Simulation summary

Formula; Symmetry; Functional; Bulk modulus K [GPa]
HfAs2; P4/nmm; DFT (PBEsol); 125
Cs2ZnPbCl6; Fm-3m; PET-MAD-S 1.6 (machine-learned potential); 32
TaMoCN; R3m; DFT (PBEsol); 305
Ba3CaMg2; P4/mmm; PET-OMAD-S (machine-learned potential); 14
W2MoSiC4; P3m1; DFT (PBEsol); 245
BaPtSn2Si; I4mm; SevenNet-0 (machine-learned potential); 75
Ti4Pt4Sn3Si; Pmm2; PET-OMat-S (machine-learned potential); 143
Li2LaBiTe4; P2/m; PET-OMAD-S (machine-learned potential); 32
ordered AlP0.75As0.25; Amm2; GFN1-xTB (tight binding); 70
YNiSb; P63/mmc; DFT (PBEsol); 99
LaMnCo2; R-3m; DFT (PBEsol); 98
ordered Mg0.25Hg0.75O; Pmmm; DFT (PBEsol); 124